Computed values

crystal, case, theory, remark, "core-level Cl 2p3/2 binding energy (from the vacuum level of the adsorbate-free surface, calibrated to one measured line) [eV]"
"OH-terminated m-HfO2(-111) (terminal OH: 2.3 nm⁻², bridging OH: 2.3 nm⁻²)", "Cl atom (bonded to Hf of the surface; accepting an H bond from O) of reacted SiMe2Cl2 (split into C2H6ClSi (on Hf and O) and Cl (on Hf)), adsorbed at a surface density of 0.76 × 10¹⁴ per cm²", PBEsol ΔSCF on r2SCAN+rVV10 geometries, "its lab check passed, but had no case like this; other products may be lower", 202.98